r2SCAN+rVV10 predicts that YAg2SnCl8 (space group P2/m, no. 10) has a volume of 25.9 Å³/atom.